First-principles data

Crystal & Symmetry & Functional & Remark & Formation energy [eV/atom] \\
\hline
Cu$_{2}$InGaO$_{4}$ & P$\bar{3}$m1, trigonal & PW91 & doubtful: it includes the strain energy of another functional's geometry & -1.2 \\